Simulation summary

With optB88-vdW//rev-vdW-DF2, we obtain for the surface species AlH2(pentane-2,4-dionato) on aluminum/ruthenium-terminated RuAl(110) (acac: acetylacetonate) (remark: the same calculation in rev-vdW-DF2 missed its lab check on binding energies) a Gibbs free energy change on adsorption (harmonic) at 200 °C and 10 Pa of -2.27 eV, a Gibbs free energy change on adsorption (harmonic) at 300 °C and 10 Pa of -2.00 eV and a Gibbs free energy change on adsorption (harmonic) at 400 °C and 10 Pa of -1.72 eV. Calculations on self-trapped holes (a peroxide at charge +2) in amorphous In-Ga oxide (In:Ga = 1:5) (on atoms within a few Å of an O site at the top of the valence band, originally bonded to Ga at 1.77 Å, Ga at 1.78 Å, Fermi level at the conduction band minimum, against the perfect film) with HSE06 (remark: a learned potential made the glass; not checked against measurements, and a related check on crystals missed; one site in one model) yield a defect formation energy, q = +2 of 4.04 eV. Calculations on the band of the bend of OH bonded to two Al (the 2nd highest in wavenumber of 3 such; 2 modes per cell) at the reacting site before the step O-H* + Si(nPr)Cl3 → O-Si(nPr)Cl2* + HCl on hydroxylated α-Al2O3(0001), with 15.3 bridging OH per nm² (1.4 nm² cell) with r2SCAN+rVV10 (remark: such values missed their lab check in r2SCAN+rVV10; less sure, as it couples to atoms that were held) yield a lowest harmonic normal-mode frequency within the band of 806 1/cm and a maximum harmonic wavenumber among the band's modes of 817 1/cm. With r2SCAN ΔSCF, we obtain for the In_Ga–Be_Ga center in β-Ga2O3 [C2/m, No. 12] (charge -1, on the Ga site with 4 O at 1.84 to 1.87 Å and the Ga site with 6 O at 1.94 to 2.07 Å, atom: Be with 4 O at 1.65 to 1.80 Å, part of the defect) (remark: such values missed their lab check, which had only other elements; functionals differ on Be's initial-state shifts) an initial-state term of ΔE_B(Be 1s) (reference: Be on the Ga site, defect charge -1) of -0.04 eV and a final-state screening term in ΔE_B(Be 1s) relative to Be_Ga(q = -1) of -0.03 eV. With PBEsol on rescaled r2SCAN geometries, we obtain for F_i migration in Ta2C [P-3m1, No. 164] (remark: not checked against measurements) a 3D migration energy barrier E_m without zero-point correction of 5.20 eV and a migration energy E_m for three-dimensional diffusion including r2SCAN ZPE of 5.19 eV. Calculations on the etch step (*N)2(*NH)SiF + HF(g) + HF(g) → (*N)(*NH)SiF2 + *NH + HF(g) (HF breaking the Si-N back bond (to *N), with a second HF as the proton's relay) on amorphous Si3N4 with 4.3 F and 4.3 NH per nm² (at the Si that starts bonded to F at 1.59, N at 1.69, N at 1.80 and N at 1.84 Å, whose 1.80 Å bond breaks, 1.16 nm² cell) with RPBE//r2SCAN+rVV10 (remark: not checked against measurements; a better way to the gas may need less; a ligand bridges two atoms, which the equation doesn't show; its edge-sharing tetrahedra may be unusually reactive; one patch of a glass that a learned potential made; one site of one small amorphous model; the surface is metastable, as it has a lower form) yield an E_des of the gaseous product of 0.24 eV. With optB86b-vdW on r2SCAN geometries, we obtain for the In_Hf defect in HfC [Fm-3m, No. 225] (remark: not checked against measurements) a dissolution energy of In with elemental bulk In and Hf as reference states of 6.35 eV. With optB88-vdW//rev-vdW-DF2, we obtain for the Rh(100) surface reaction between an adsorbed hfac ligand and HCOOH* that produces H(hfac)* and HCOO* (Hhfac: hexafluoroacetylacetone (enol), hfac: hexafluoroacetylacetonate) (remark: not checked against measurements) a reaction energy for separately adsorbed reactants and products of -0.69 eV. With HISS, we obtain for Ge DB with Ge_2O backbonding near the GeO2/Ge(001) interface (0.9 Å into the Ge from interface 1, total charge 0, reaction: Ge-H + NH3 → Ge-NH2 + H2) (remark: one path at one site in one model; the bonds that change differ from those named; an end point may not be fully relaxed; may include a change elsewhere in the stack; more than one step, with one saddle converged; not checked against measurements) a back-reaction barrier, E_b,rev of 2.12 eV. Calculations on the reaction Cu(hfac)(vtms)* → Cu(vtms)* + hfac* on Al/Cu-terminated θ-CuAl2(101) (hfac: hexafluoroacetylacetonate, vtms: vinyltrimethylsilane, SiC5H12) with harmonic transition-state theory on RPBE//rev-vdW-DF2 (remark: the surface itself rearranges) yield a common logarithm of the rate constant of the back reaction in s⁻¹ per site, at 300 °C and unit coverages of 12.5. Calculations on Si(OH)2F–OSiH3 + H2O (aqueous Si–O cleavage, SiO2 cluster model) (2 further explicit waters, in pure water, associative path) with ωB97M-V/SMD//B3LYP-D4 (remark: this method missed its lab check; in ωB97M-V/SMD it lies below a neighboring minimum, so is no barrier from that side) yield a ΔG of TS2 vs. separated reactants (H transfer, 25 °C) of 57.7 kJ/mol and a free energy of the H-transfer transition state TS3 relative to the isolated reactants at 25 °C of 56.5 kJ/mol. With PBEsol on HSE06 geometries, we obtain for an O vacancy with added F (charge 0; spin moment 1 μB; 0.7 Å into the orthorhombic Hf0.5Zr0.5O2 from the interface; nearest its centre are F at 0.0 Å, Hf at 2.1 Å and Zr at 2.1 Å) in a stack of orthorhombic-phase (100) Hf0.5Zr0.5O2 on top of a-SiO2 (remark: atoms' shifts narrowly missed their lab check; one small model of the interface; the alloy is an ordered stand-in) a defect-induced initial-state ΔE_B(Hf 4f) for one atom at a distance of 2.1 Å from the defect center of 0.51 eV, a defect-induced initial-state ΔE_B(Zr 3d) for one atom at a distance of 2.1 Å from the defect center of 0.03 eV, a defect-induced initial-state ΔE_B(O 1s) for one atom at a distance of 2.5 Å from the defect center of 0.20 eV, a defect-induced initial-state ΔE_B(O 1s) for one atom at a distance of 2.6 Å from the defect center of 0.11 eV, a defect-induced initial-state O 1s binding-energy shift averaged over 2 atoms 2.7 Å from the defect center of 0.12 eV and a defect-induced initial-state ΔE_B(O 1s) for one atom at a distance of 2.8 Å from the defect center of 0.26 eV. With RPBE, we obtain for TiO2 [I4_1/amd, No. 141] (anatase structure, in tension along [100], other stresses relaxed) (remark: past the first instability in r2SCAN) a true stress in tension at 20% strain of 17.9 GPa, a true stress in tension at 22.5% strain of 17.9 GPa, a true stress in tension at 25% strain of 17.6 GPa and a true stress in tension at 27.5% strain of 17.3 GPa. With r2SCAN, we obtain for H migration by the interstitial mechanism in Nb4N3 [I4/mmm] (remark: not checked against measurements; a lower path may have been missed) a migration energy E_m within the (001) plane excluding ZPE of 3.30 eV and a ZPE-corrected diffusion barrier in the (001) plane of 3.43 eV. Calculations on the Si_Y–Al_Y center in cubic Y2O3 (charge +1, on the Y site with 6 O at 2.28 Å and the Y site with 6 O at 2.25 to 2.33 Å) with r2SCAN (remark: such values missed their lab check) yield an initial-state shift in O 1s core-electron binding energy (ΔCEBE) from its perfect-crystal value, for a single atom 3.5 Å from the defect center of -0.35 eV, an initial-state shift in O 1s core-electron binding energy (ΔCEBE) from its perfect-crystal value, for a single atom 3.6 Å from the defect center of 0.13 eV, an initial-state shift in O 1s core-electron binding energy (ΔCEBE) from its perfect-crystal value, for a single atom 3.7 Å from the defect center of 0.96 eV and an initial-state shift in O 1s core-electron binding energy (ΔCEBE) from its perfect-crystal value, for a single atom 3.8 Å from the defect center of 0.25 eV. Calculations on the N_i–Sc_Ga center in GaN (charge -1, atom: Ga with 5 N at 1.96 to 2.17 Å, 2.2 Å from the defect) with HSE06 ΔSCF on r2SCAN geometries (remark: such values missed their lab check, which had only other elements) yield a Ga 2p core-level binding energy shift from the defect-free crystal of -0.71 eV. Calculations on the C_O defect in monoclinic ZrO2 [P2_1/c, No. 14] (on the O site with 3 Zr neighbours at a mean 2.09 Å, net spin 2 μB at charge +2 and 1 μB at charge +1, in a metastable form at charge +1) with HSE06 (remark: one charge is never the lowest (negative U); the spin is unsure; such values missed their lab check) yield an emission bandwidth at 0 K for electron capture by a center of charge +2 of 0.53 eV. Calculations on Se-substituted GaAlAs2 (P-4m2, 6.25% of the As sublattice, dopant concentration 1.4×10²¹ cm⁻³) (ordered alloy, periodic array of neutral dopants, at the undoped r2SCAN lattice, no spin-orbit coupling) with TASK on r2SCAN geometries (remark: the same calculation in HSE06 missed its lab check; the sampled k-points may miss some valleys) yield an E_F − E_V of 2.559 eV, an optical effective mass of electrons m*_opt of 0.389 m₀ and a bare free-carrier plasmon energy of 2.20 eV. Calculations on the MgCl2-on-GaS bilayer (parallel, AbbA BcA → AbbA CaB sliding) (sites lettered from the bottom, anions in capitals, strained to a common lattice) with LDA (remark: not checked against measurements; the LDA lacks long-range dispersion) yield an interlayer binding energy (in AbbA BcA stacking) of 7.19 meV/Å². Calculations on a C atom (in C4H10Ga; bonded to 3 H and C; one of 2 alike) of reacted GaEt3 (split into C4H10Ga (on O) and C2H5 (on Zn)) on hydroxylated w-ZnO(0001) with a bridging OH coverage of 5.6 nm⁻² (coverage 0.92 per nm²) with r2SCAN ΔSCF on r2SCAN+rVV10 geometries (remark: not checked against measurements; the slab has an unscreened polarization field; other products may be lower) yield a C 1s core-level shift with respect to C bound to 3 H and one C in gas-phase triethylgallium of -2.38 eV, an initial-state part of the C 1s shift (relative to C bonded to 3 H and C in gaseous GaEt3) of -1.52 eV and a final-state (screening) part of the C 1s shift relative to C bonded to 3 H and C in gaseous GaEt3 of -0.86 eV. Calculations on La on C's site in C [Fd-3m] (neutral, 1 unpaired electron) with r2SCAN + T-matrix and Boltzmann transport (remark: this method missed its lab check; leaves out scattering by the defect's spin or reorientation; rough, as it's largely extrapolated to long waves; rough, as its electronic state depends on the k-points; the force constants are rough) yield a κ_lat(300 K) at a defect concentration of 1×10²¹ cm⁻³ of 80.7 W/(m·K). Calculations on an O atom (bonded to 1 In, 1 Ga and 1 Zn at 1.81 to 2.08 Å) in a-InGaZnO (In:Ga:Zn = 2:3:1) (defect-free, quenched sample 7) with r2SCAN with semicore states (remark: such values missed their lab check; a learned potential made the glass) yield a ¹⁷O C_Q of -5.21 MHz. Calculations on a-In-Ga-Mg-O (In:Ga:Mg = 1:1:1) containing an H_i defect (154-atom sample no. 1) with HSE06 (remark: a learned potential made the glass; not checked against measurements; the RPA puts such levels lower in energy; corrected for the glass's own relaxation) yield a level depth E_C − ε(+1/-1) with each charge at its own most stable site (charge -1 limited to the hydride form) of -0.65 eV and a (+1/-1) charge transition level below the conduction band minimum, between the most stable site of each charge state of -0.03 eV. With HISS, we obtain for an O interstitial near where HfO2 meets the (0001) face of GaN (5.4 Å into the GaN from interface 2, the N face, (000-1), of GaN against HfO2, bonded to 4 Ga at charge +2, bonded to 2 Ga + 1 N at charge 0) (remark: one site in one model; includes a wider rearrangement of the stack; the defect moves or rebonds away from this site; the same calculation in HSE06 missed its lab check) an effective correlation energy U_eff at charge state +1 of -0.11 eV.